First-principles data

| Compound | Space group | System | Functional | Result |
|---|---|---|---|---|
| As | - | sheet, +1% uniaxial strain in its plane, at right angles to a shortest lattice vector | DFT-LDA | EA 4.10 eV |
| Cu3PSb | Pmm2 | - | PET-OMat-S (machine-learned potential) | lowest zone-center optical phonon frequency (negative if imaginary) 64.81 1/cm |
| CsAlHf2S5O | Amm2 | - | DFT (PBE) | ρ_calc 4.857 g/cm3; average nearest-neighbour interatomic distance 2.321 Å; lattice parameter along the a axis 4.970 Å; lattice constant b 9.274 Å; unit cell dimension c 10.28 Å; mean bond length between the Cs site and its 10 nearest neighbours 3.465 Å |
| Gd2OsC4 | Ibam | - | PBE+U | formation energy from the elements -0.15 eV/atom |